DFT-PBE run on B2 PtAl(110) surface (space group Pm-3m), film 10.9 angstroms in thickness finished: density of states within about 0.2 eV of the Fermi level = 0.405 states/eV per atom
DFT-PBE run on NiZnAl2 (space group P21/m) finished: density of states within about 0.2 eV of the Fermi level = 0.320 states/eV per atom
DFT-PBEsol run on Na3Sn, (100)-oriented film, thickness ~10 Å, Zr replacing the outermost Na atoms finished: density of states within about 0.2 eV of the Fermi level = 0.909 states/eV per atom
DFT-r2SCAN run on CuAuSn(001) surface (space group I4/mmm), film 19.2 angstroms in thickness (remark: doubtful) finished: density of states within about 0.2 eV of the Fermi level = 0.332 states/eV per atom
DFT (LDA) run on calcium diantimonide (space group Cmcm) finished: density of states within about 0.2 eV of the Fermi level = 0.295 states/eV per atom
WC run on rock-salt indium monoselenide finished: density of states within about 0.2 eV of the Fermi level = 0.513 states/eV per atom, mean Fermi velocity = 8.254 10⁵ m/s
DFT-r2SCAN run on Th2Al (space group I4/mcm), (101) surface, 13.5 Å film finished: density of states within about 0.2 eV of the Fermi level = 1.081 states/eV per atom
DFT-PBEsol run on ThBiSe(101) surface (space group P4/nmm), film 11.6 angstroms in thickness (remark: doubtful) finished: density of states within about 0.2 eV of the Fermi level = 0.430 states/eV per atom